crystal & case & functional & remark & result \\
\hline
clean monoclinic HfO$_{2}$($\bar{1}$11) & ordered monolayer of the phosphonic acid C12H11O3P (R-PO(OH)2 → RPO3H* + H*, R = biphenyl-4-yl, H* on a surface anion) & optB88-vdW on rev-vdW-DF2 geometries & this kind of calculation missed its lab check; at one density or more, a proton has passed between the heads, so the equation gives their average form & coverage Γ with the lowest energy per adsorbed molecule (2.29 or 4.58) 2.29 molecules/nm² \\
clean Cu(100) & ordered monolayer of the phosphonic acid C10H6F17O3P (R-PO(OH)2 → RPO3* + H2, R = 1H,1H,2H,2H-perfluorodecyl) & r2SCAN+rVV10 on rev-vdW-DF2 geometries & this kind of calculation missed its lab check & packing density with the lowest energy per molecule among 2.25, 2.63 and 3.16 3.16 molecules/nm² \\
bare W(110) & ordered monolayer of the thiol C6H5F9S (R-SH → RS* + ½ H2, R = 1H,1H,2H,2H-perfluorohexyl) & BEEF-vdW on rev-vdW-DF2 geometries & this kind of calculation missed its lab check & packing density with the lowest energy per molecule among 2.36, 2.83 and 3.54 2.83 molecules/nm² \\
bare Cu$_{2}$O(111) surface & ordered monolayer of the thiol C6H6S (R-SH → RS* + H*, R = phenyl, H* on a surface anion) & rev-vdW-DF2 & this kind of calculation missed its lab check; a non-stoichiometric surface may be more stable; at one density or more, the molecules pull a cation off the surface, and may etch it; at one density or more, includes a rearrangement of the surface & coverage Γ with the lowest energy per adsorbed molecule (3.23 or 4.84) 3.23 molecules/nm² \\